Computed values

We ran r2SCAN meta-GGA on YBeF5 [C2/c] and found that its m*_DOS (electrons) is 0.64 mₑ, its N_c at 300 K is 1.3e+19 cm⁻³, its energy distance from the lowest conduction band to the next is 0.58 eV, its hole effective mass is 12 mₑ, its density of states effective mass of holes is 17 mₑ and its effective density of states in the valence band at 300 K is 1.8e+21 cm⁻³.
When Rb4SnSiSe6 [P1] is calculated with r2SCAN+rVV10, the m*_DOS (electrons) is 1.5 mₑ, the N_c at 300 K is 4.7e+19 cm⁻³, the energy distance from the lowest conduction band to the next is 0.66 eV, the hole effective mass is 5.4 mₑ, the density of states effective mass of holes is 5.8 mₑ and the effective density of states in the valence band at 300 K is 3.5e+20 cm⁻³.
We ran r2SCAN meta-GGA on CuPO4 [C2/c] and found that its m*_DOS (electrons) is 7.2 mₑ, its N_c at 300 K is 4.9e+20 cm⁻³, its energy distance from the lowest conduction band to the next is 0.39 eV, its hole effective mass is 3.7 mₑ, its density of states effective mass of holes is 4.0 mₑ and its effective density of states in the valence band at 300 K is 2e+20 cm⁻³.
When NiAuF5 [C2/c] is calculated with r2SCAN+U, the m*_DOS (electrons) is 18 mₑ, the N_c at 300 K is 1.9e+21 cm⁻³, the gap to the next-higher conduction band in the same spin channel is 0.01 eV, the hole effective mass is 5.2 mₑ, the density of states effective mass of holes is 12 mₑ and the effective density of states in the valence band at 300 K is 1e+21 cm⁻³.
When BaTb2Te4 [Pnma] is calculated with r2SCAN+rVV10, the m*_DOS (electrons) is 0.51 mₑ, the N_c at 300 K is 9.2e+18 cm⁻³, the energy distance from the lowest conduction band to the next is 0.22 eV, the hole effective mass is 0.52 mₑ, the density of states effective mass of holes is 0.82 mₑ and the effective density of states in the valence band at 300 K is 1.9e+19 cm⁻³.
When C24H14O [P21] is calculated with r2SCAN+rVV10, the m*_DOS (electrons) is 5.0 mₑ, the N_c at 300 K is 2.8e+20 cm⁻³, the energy distance from the lowest conduction band to the next is 0.03 eV, the hole effective mass is 15 mₑ, the density of states effective mass of holes is 16 mₑ and the effective density of states in the valence band at 300 K is 1.7e+21 cm⁻³.
When BaIr4S8 [C2/m] is calculated with r2SCAN meta-GGA, the m*_DOS (electrons) is 2.8 mₑ, the N_c at 300 K is 1.2e+20 cm⁻³, the energy distance from the lowest conduction band to the next is 0.41 eV, the hole effective mass is 3.0 mₑ, the density of states effective mass of holes is 3.3 mₑ and the effective density of states in the valence band at 300 K is 1.5e+20 cm⁻³.
We ran r2SCAN+rVV10 on C14H11N5 [P-1] and found that its m*_DOS (electrons) is 8.0 mₑ, its N_c at 300 K is 5.7e+20 cm⁻³, its energy distance from the lowest conduction band to the next is 0.09 eV, its hole effective mass is 5.0 mₑ, its density of states effective mass of holes is 5.5 mₑ and its effective density of states in the valence band at 300 K is 3.3e+20 cm⁻³.